First-principles data

[r²SCAN+rVV10 shifted to the HSE06 gap] orthorhombic TmBr2F (Immm, no. 71): refractive index at 589 nm (along a) = 1.91, refractive index at 589 nm (along b) = 1.67, refractive index at 589 nm (along c) = 1.85